{"compound": "bare (0001) surface of β-Si3N4 in a reconstructed form", "system": "one impact of a neutral 25 eV Ar atom, impinging along the normal, 0.1 Å off the middle of the widest gap between top atoms, lateral distances 0.24 Å to N sitting 1.7 Å below the top and 1.54 Å to Si sitting 1.9 Å below the top, 0 K slab", "method": "r2SCAN molecular dynamics", "remark": "one trajectory, not a mean", "kinetic energy of the retained atoms at the end of the 272 fs run [eV]": 3.03, "potential-energy increase ΔEp in the final frame, at 272 fs [eV]": 4.31, "energy dissipated by the damping representing the surrounding solid by the end of the 272 fs run [eV]": 14.11}
{"compound": "α-quartz SiO2(0001) with a geminal silanol coverage of 9.7 nm⁻² after HF addition at 2.8 nm⁻²", "system": "one impact of a neutral 25 eV Ar atom, normal incidence, aimed 0.1 Å from the highest Si atom, on a line passing 1.57 Å from H 1.6 Å above the top and 1.78 Å from O 1.6 Å above the top, slab at 0 K", "method": "r2SCAN molecular dynamics", "remark": "the total energy wasn't well conserved; one trajectory, not a mean", "kinetic energy of the retained atoms at the end of the 578 fs run [eV]": 3.29, "potential-energy increase ΔEp in the final frame, at 578 fs [eV]": 4.73, "energy dissipated by the damping representing the surrounding solid by the end of the 578 fs run [eV]": 17.39}
{"compound": "bare Si(100), with buckled dimers (p(2×2))", "system": "one impact of a neutral 25 eV Br atom, incident along the normal, on a line that passes 1.79 Å from Si at the top and 0.84 Å from Si 1.4 Å below the top, slab at 0 K", "method": "r2SCAN molecular dynamics", "remark": "one trajectory, not a mean", "kinetic energy of the retained atoms at the end of the 700 fs run [eV]": 7.66, "potential-energy increase ΔEp in the final frame, at 700 fs [eV]": 5.40, "energy dissipated by the damping representing the surrounding solid by the end of the 700 fs run [eV]": 11.95}
{"compound": "bare amorphous Al2O3", "system": "one impact of a neutral 25 eV Ar atom, incident along the normal, on a line that passes 0.79 Å from O 0.6 Å below the top and 0.88 Å from Al 1.2 Å below the top, slab at 0 K", "method": "r2SCAN molecular dynamics", "remark": "one trajectory, not a mean; a learned potential made the glass", "kinetic energy of the retained atoms at the end of the 242 fs run [eV]": 7.57, "potential-energy increase ΔEp in the final frame, at 242 fs [eV]": 8.22, "energy dissipated by the damping representing the surrounding solid by the end of the 242 fs run [eV]": 7.97}